Calculated properties

orthorhombic MnAl6, W atom occupying a Mn lattice site (W_{Mn}), 1 out of 4
functional: DFT (r2SCAN)
a: 7.534 Å
length of lattice vector b: 6.474 Å
lattice parameter c: 8.833 Å
avg. dopant–NN distance (10 neighbors): 2.618 Å
volume change per atom: 2.972 %